Calculated properties

elementary step CHCHCHCHCCHO* + O* → CCHCHCHCCHO* + OH* on Ir(211) by optB88-vdW//rev-vdW-DF2 (remark: not checked against measurements) -> reaction energy (each species adsorbed separately) 0.47 eV
polar Pca2₁ ZrO2 containing In on 12.5% of cation sites together with compensating O-site vacancies on 3.12% of O sites, 0 GPa, one Zr28In4O62 quasirandom supercell, lowest of the unconstrained ferroelectric switching paths found, 32 formula units by HSE06 on r²SCAN+rVV10 geometries (remark: not checked against measurements) -> switching barrier 27.7 meV per formula unit
5-layer stack of InSe in AbbA BccB AbbA BccB AbbA stacking, stacking listed bottom to top, anions in uppercase by DFT-LDA (remark: not checked against measurements) -> lattice constant (fixed at the lone layer's) 3.951 Å, electrostatic potential step (vacuum above minus below) 0.0 mV, out-of-plane 2D polarization (positive upward) 0.000 pC/m
a-InGaZnO4 at a low density of 4.75 g/cm³, O atom (neighbours Ga at 1.87 Å (which has 4 O), In at 2.09 Å (6 O), In at 2.12 Å (5 O)), pristine structure from quench run 5 by HSE06 ΔSCF on r²SCAN geometries (remark: not checked against measurements; a learned potential made the glass) -> core-level O 1s binding-energy shift (relative to its element's mean in the defect-free film) -0.43 eV
third transition state in the aqueous cleavage of the Si-O bond of SiF3-OGe(OH)3 (a cluster model of SiGe's oxide) by water, 3 further explicit waters, in pure water, associative path; at this point: H transfer by B3LYP-D4/C-PCM -> Si-O distance (bond to the leaving group) 1.792 Å, magnitude of the imaginary frequency 528 cm-1
fragmentation of adsorbed Ta(CH3O)4 into Ta(CH3O)3 and CH3O adspecies on Al-terminated Al3Ta(110) by harmonic transition-state theory on r²SCAN+rVV10//rev-vdW-DF2 (remark: the same calculation in rev-vdW-DF2 missed its lab check on barriers) -> log10 of the forward rate constant in s⁻¹ (200 °C) 1.8, log10 of the forward rate constant in s⁻¹ (300 °C) 4.0, log10 of the forward rate constant in s⁻¹ (400 °C) 5.5, log10 of the backward rate constant in s⁻¹ (300 °C, per site at unit coverages) 7.6
a-TiO2 (4.1 OH/nm²), reaction [C6H6N]* + Ru(tmm)(CO)3 → [C6H6N]Ru(tmm)(CO)2* + CO (Ru(tmm)(CO)3 = tricarbonyl(trimethylenemethane)ruthenium) at a full inhibitor layer of aniline (bound by aniline + OH* → C6H6N* + H2O; 2.7 per nm²), A = 1.46 nm², P = 10 Pa by transition-state theory on optB88-vdW//r²SCAN+rVV10 (remark: not checked against measurements; an unconfirmed saddle; one patch of a glass that a learned potential made; the separated products may be too high; with estimated vibrations) -> log10 of the net rate per site in s⁻¹, ignoring competing reactions (150 °C) -10.3, log10 of the net rate per site in s⁻¹, ignoring competing reactions (250 °C) -8.6, log10 of the net rate per site in s⁻¹, ignoring competing reactions (350 °C) -7.4
Pd–W pair (neutral atoms, isolated), lowest state identified, atoms colliding head-on, vs. initial relative kinetic energy by scalar-relativistic Hartree-Fock (remark: not checked against measurements) -> distance of closest approach (at 300 eV) 0.955 Å, distance of closest approach (at 1000 eV) 0.726 Å, distance of closest approach (at 3000 eV) 0.534 Å
the gas-phase oxidative addition PtCl2(CO) + N2H4 → Pt(NH2)2Cl2(CO) by transition-state theory with Eckart tunneling on ωB97M-V//ωB97X-D3(BJ) (remark: this method missed its lab check on rates; spin-contaminated; may be far slower at low pressure; the pair may be trapped as a complex) -> log10 of the rate constant in cm³ molecule⁻¹ s⁻¹ (100 °C, high-pressure limit) -23.1, log10 of the rate constant in cm³ molecule⁻¹ s⁻¹ (200 °C, high-pressure limit) -21.3, log10 of the rate constant in cm³ molecule⁻¹ s⁻¹ (300 °C, high-pressure limit) -20.1, log10 of the rate constant in cm³ molecule⁻¹ s⁻¹ (400 °C, high-pressure limit) -19.2
H-terminated Si(100)-(2×1) (one H per dimer atom), C atom (in C10H10Ni; bonded to H and 2 C, and to Si of the surface; one of 2 alike) of reacted NiCp2 (inserted into a surface Si-Si bond), adsorption density 0.85 nm⁻² by r²SCAN on r²SCAN+rVV10 geometries (remark: other products may be lower) -> Bader charge of C (ground state) -0.63 e, Bader charge of C (with the core hole, counting its charge) -1.30 e, adsorbate's gain of Bader electrons with the core hole (which overstates the charge transfer) 0.34
CCCCC* formation from the C5* ring on Rh(111), ring-C5: a ring of bare carbon atoms by rev-vdW-DF2 (remark: this method missed its lab check) -> activation barrier from the adsorbed reactant 0.28 eV
indium zinc oxide (amorphous, 1 In per 1 Zn), O atom (neighbours In at 2.07 Å (which has 5 O), Zn at 2.12 Å (4 O), In at 2.21 Å (6 O), In at 2.55 Å (5 O); 2.93 Å from the defect) at an O vacancy (charge +2; the missing O was bonded to 3 In; nearest metals In at 1.9 Å, In at 2.1 Å, In at 2.6 Å, Zn at 2.9 Å and Zn at 3.3 Å) by HSE06 ΔSCF on r²SCAN geometries (remark: not checked against measurements; a learned potential made the glass; without the cell's charged background, about 0.2 eV higher per unit of positive charge) -> core-level O 1s binding-energy shift (relative to its element's mean in the defect-free film) 0.12 eV